Simulation summary

- tungsten ditelluride, In replacing W in a sheet, dopant: In, 25%: PBEsol work function 4.6 eV
- hafnium carbide, thin (001)-oriented layer, thickness of about 12 Å, with substitution of the outermost Hf by Zr: PBE work function 4.0 eV